Simulation summary

We ran WC on Pt5GaP [P4/mmm] (-4.5% uniaxial strain along [110]) and found that its DOS within ~0.2 eV of EF is 0.209 states/eV per atom, its strain energy per atom is 36.62 meV per atom and its longitudinal stress in uniaxial tension (+) or compression (−) is -18.24 GPa.
When Fe2Co [P-3m1] (+3% biaxial strain in the (0001) plane, other dimensions held) is calculated with HSE06, the DOS within ~0.2 eV of EF is 0.350 states/eV per atom, the spin polarization near EF is -39.00 %, the maximum site-projected spin moment is 3.199 μ_B, the strain energy per atom is 25.35 meV per atom and the mean biaxial stress (tension positive) is 10.27 GPa.
When Cu2SnS3 [No. 44] is calculated with BEEF-vdW, the DOS within ~0.2 eV of EF is 0.083 states/eV per atom.
When ZrTaRu [No. 107] is calculated with LDA, the DOS within ~0.2 eV of EF is 0.423 states/eV per atom and the average Fermi velocity is 5.425 10⁵ m/s.
When Ti4IrAu [No. 123] is calculated with LDA, the DOS within ~0.2 eV of EF is 0.495 states/eV per atom.
When CaRu2SiP [No. 107] is calculated with HISS+SOC, the DOS within ~0.2 eV of EF is 0.383 states/eV per atom.
We ran r2SCAN on ZrNiCu4 [No. 216] (with the lattice vectors of ZrAuCu4) and found that its DOS within ~0.2 eV of EF is 0.446 states/eV per atom.
We ran PBEsol on LaAuGe [No. 187] and found that its DOS within ~0.2 eV of EF is 0.703 states/eV per atom, its average Fermi velocity is 3.171 10⁵ m/s, its Drude plasma energy ħω_p averaged over directions is 3.246 eV, its unscreened plasma energy in the basal plane is 3.104 eV, its ωp ∥ c is 3.513 eV and its direction-averaged ρλ is 18.71 10⁻¹⁶ Ω m².
When MnAl [No. 123] (at 10 GPa) is calculated with BEEF-vdW, the DOS within ~0.2 eV of EF is 0.965 states/eV per atom, the average Fermi velocity is 2.783 10⁵ m/s, the spin polarization near EF is -82.31 % and the maximum site-projected spin moment is 1.821 μ_B. Experimentally, MnAl (τ, P4/mmm) at ambient pressure has an ordered moment of 1.94 μB (for Mn).
When TiPt6Pd [P4/mmm] (-2% biaxial strain in the (001) plane) is calculated with LDA (VWN)+SOC, the DOS within ~0.2 eV of EF is 0.947 states/eV per atom.
When Cu4Al [No. 12] is calculated with LDA, the DOS within ~0.2 eV of EF is 0.294 states/eV per atom.
We ran r2SCAN on TaNb2Cr2Mo [No. 65] (+2.4% biaxial strain parallel to (010), zero out-of-plane strain) and found that its DOS within ~0.2 eV of EF is 0.822 states/eV per atom, its strain energy per atom is 25.96 meV per atom and its mean biaxial stress (tension positive) is 10.53 GPa.
When BeZnPbSiAs4 [No. 82] is calculated with PBEsol, the DOS within ~0.2 eV of EF is 0.041 states/eV per atom.
We ran optPBE-vdW on BaNi2P2 [No. 139] (at 1.5 GPa) and found that its DOS within ~0.2 eV of EF is 0.749 states/eV per atom.
We ran HSE06 on Pd2PtAg [No. 123] and found that its DOS within ~0.2 eV of EF is 0.903 states/eV per atom, its average Fermi velocity is 3.944 10⁵ m/s, its c11 is 279.8 GPa, its c12 is 93.64 GPa, its c13 is 135.3 GPa and its c33 is 203.4 GPa.
We ran r2SCAN+rVV10 on Sc4PdNi2Cu [R-3m] (-0.5% biaxial strain in the (10-10) plane) and found that its DOS within ~0.2 eV of EF is 0.609 states/eV per atom, its strain energy per atom is 0.459 meV per atom and its mean biaxial stress (tension positive) is -0.946 GPa.
When hcp Ti (+1% uniaxial strain parallel to [0001]) is calculated with MS-PBEl, the DOS within ~0.2 eV of EF is 0.988 states/eV per atom, the average Fermi velocity is 2.982 10⁵ m/s, the strain energy per atom is 0.661 meV per atom and the longitudinal stress in uniaxial tension (+) or compression (−) is 1.420 GPa.
We ran HSEsol on PtPd2Au [No. 123] and found that its DOS within ~0.2 eV of EF is 0.694 states/eV per atom and its average Fermi velocity is 5.043 10⁵ m/s.
When Pt5Ag [No. 65] (with the lattice vectors of Pt5Cu) is calculated with HISS+SOC, the DOS within ~0.2 eV of EF is 0.601 states/eV per atom.
When Zr2ZnC [P63/mmc] is calculated with mBEEF, the DOS within ~0.2 eV of EF is 0.728 states/eV per atom.
We ran r2SCAN+SOC on L12 TaRh3 and found that its DOS within ~0.2 eV of EF is 0.491 states/eV per atom and its average Fermi velocity is 5.542 10⁵ m/s.
When YPt6B2 [No. 191] (with the lattice vectors of CaPt6B2) is calculated with mBEEF, the DOS within ~0.2 eV of EF is 0.279 states/eV per atom.
We ran LDA+SOC on CaLa2GeN [P4/mmm] and found that its DOS within ~0.2 eV of EF is 0.480 states/eV per atom.
We ran PBEsol on Cu2STe [P-4m2] (+2.4% biaxial strain in the (100) plane, other dimensions held) and found that its DOS within ~0.2 eV of EF is 0.654 states/eV per atom, its average Fermi velocity is 4.508 10⁵ m/s, its Drude plasma energy ħω_p averaged over directions is 4.598 eV, its direction-averaged ρλ is 13.06 10⁻¹⁶ Ω m², its strain energy per atom is 12.38 meV per atom and its mean biaxial stress (tension positive) is 3.821 GPa.
We ran HSE06 on VRhZn [P4/nmm] (-3% biaxial strain in the (001) plane) (remark: doubtful: the average over energy may be far from the value at the Fermi level itself, and can even change the other way) and found that its DOS within ~0.2 eV of EF is 0.353 states/eV per atom.
When L12 VIr3 is calculated with r2SCAN, the DOS within ~0.2 eV of EF is 0.484 states/eV per atom, the average Fermi velocity is 5.198 10⁵ m/s, the Drude plasma energy ħω_p averaged over directions is 5.582 eV and the direction-averaged ρλ is 10.75 10⁻¹⁶ Ω m².
When Pt2Cu5Ni [I4/mmm] (-1% biaxial strain in the (100) plane) is calculated with r2SCAN (remark: doubtful: the average over energy may be far from the value at the Fermi level itself, and can even change the other way), the DOS within ~0.2 eV of EF is 0.681 states/eV per atom.
We ran PBEsol on WAg2Cu [No. 123] (remark: doubtful) and found that its DOS within ~0.2 eV of EF is 0.585 states/eV per atom, its average Fermi velocity is 4.439 10⁵ m/s, its Drude plasma energy ħω_p averaged over directions is 5.976 eV and its unscreened plasma energy in the basal plane is 6.644 eV.
We ran PBEsol on HfZrZnAg [P4mm] and found that its DOS within ~0.2 eV of EF is 0.433 states/eV per atom, its average Fermi velocity is 4.605 10⁵ m/s, its Voigt–Reuss–Hill shear modulus is 35.70 GPa, its modulus of elasticity (Hill average) is 97.36 GPa, its c11 is 154.7 GPa and its c12 is 92.29 GPa.
When HfWSSe3 [No. 156] is calculated with rVV10, the DOS within ~0.2 eV of EF is 0.240 states/eV per atom, the Voigt–Reuss–Hill shear modulus is 22.51 GPa, the modulus of elasticity (Hill average) is 58.10 GPa, the c11 is 140.9 GPa, the c12 is 51.58 GPa and the c13 is 11.62 GPa.
We ran r2SCAN on RuAgO3 [No. 47] and found that its DOS within ~0.2 eV of EF is 0.503 states/eV per atom.
When Pt5Mg [No. 123] (with the lattice vectors of Pt5Ag) is calculated with r2SCAN, the DOS within ~0.2 eV of EF is 1.158 states/eV per atom.